{"compound": "bare α-Al2O3(0001)", "system": "surface Al atom (bonded to 3 O, and to C of the adsorbate; 0.5 Å above the adsorbate-free surface's top heavy atom; one of 2 alike) beside intact adsorbed MgCp2, coverage 0.73 per nm²", "method": "r²SCAN ΔSCF on r²SCAN+rVV10 geometries", "remark": "its lab check passed, but had no case like this; partly dissociated, with a bond stretched by over 18%", "Al 2p3/2 core-level shift with respect to the substrate line [eV]": -0.61, "Al 2p3/2 XPS shift due to initial-state effects, measured from the substrate's own peak [eV]": -0.61, "final-state (screening) contribution to the Al 2p3/2 binding energy shift from the substrate line [eV]": 0.00}
{"compound": "amorphous In-Ga-Zn oxide (In:Ga:Zn = 3:1:1)", "system": "Zn atom (neighbours O at 1.89, 1.95 and 1.99 Å; H at 1.76 Å; nearest metal Zn at 2.77 Å; 1.76 Å from the defect) at an O vacancy holding one H (charge -1; as H on metal; the missing O was bonded to 2 In and 1 Zn; nearest metals In at 1.6 Å, In at 2.1 Å, In at 2.2 Å, Zn at 2.6 Å and Zn at 3.1 Å)", "method": "r²SCAN", "remark": "not checked against measurements; a learned potential made the glass; it may ionize in a larger cell; metals trap two of the electrons, and in HSE06 such forms are almost never as stable as charge +1; without the cell's charged background, about 0.2 eV higher per unit of positive charge; with the core hole its sign may differ", "initial-state contribution to the Zn 1s binding energy shift from the average over Zn atoms in the defect-free film [eV]": 1.11, "Zn 1s binding energy shift without final-state effects, relative to the same atom in the absence of the defect [eV]": 0.94}